compound	system	theory	remark	z_max(molecules) − z_max(uncoated surface), excluding H atoms [Å]
clean rutile SnO₂ (110) surface	ordered monolayer of the phosphonic acid C8H19O3P (R-PO(OH)2 → RPO3H* + H*, R = octyl, H* on a surface anion), Γ = 4.66 molecules nm⁻², 2/cell	rev-vdW-DF2	this kind of calculation missed its lab check; sensitive to the slab's thickness; not every molecule is bonded to the surface; a proton has passed between the heads, so the equation gives their average form	11.3
bare m-HfO₂(1̄11) surface	ordered monolayer of the phosphonic acid C6H2F5O3P (R-PO(OH)2 → RPO3H* + H*, R = pentafluorophenyl, H* on a surface anion), Γ = 2.29 molecules nm⁻², 1/cell	rev-vdW-DF2	this kind of calculation missed its lab check; protons moved, so the layer isn't quite the equation's product	7.2
clean tungsten (110) surface	ordered monolayer of the thiol C7H8S (R-SH → RS* + ½ H2, R = benzyl), Γ = 4.04 molecules nm⁻², 2/cell	rev-vdW-DF2	this kind of calculation missed its lab check	5.5
bare wurtzite ZnO(10-10)	ordered monolayer of the amine C18H39N (R-NH2 → RNH2*, R = octadecyl), 3.98 molecules per nm², 2 per cell	rev-vdW-DF2	this kind of calculation missed its lab check	17.2
clean silver (111) surface	ordered monolayer of the carboxylic acid C13H23F3O2 (R-COOH → RCOO* + ½ H2, R = 12,12,12-trifluorododecyl), Γ = 4.63 molecules nm⁻², 1/cell	rev-vdW-DF2	this kind of calculation missed its lab check	16.1
pristine (100) face of TiC	ordered monolayer of the thiol C8H18S (R-SH → RS* + ½ H2, R = octyl), Γ = 4.29 molecules nm⁻², 2/cell	rev-vdW-DF2	this kind of calculation missed its lab check	9.1
clean aluminum (111) surface	ordered monolayer of the carboxylic acid C8H8O2 (R-COOH → RCOO* + ½ H2, R = benzyl), Γ = 3.63 molecules nm⁻², 1/cell	rev-vdW-DF2	this kind of calculation missed its lab check	6.5
pristine (101̄0) face of GaN	ordered monolayer of the carboxylic acid C7HF5O2 (R-COOH → RCOO* + H*, R = pentafluorophenyl, H* on a surface anion), Γ = 2.43 molecules nm⁻², 2/cell	rev-vdW-DF2	this kind of calculation missed its lab check	5.1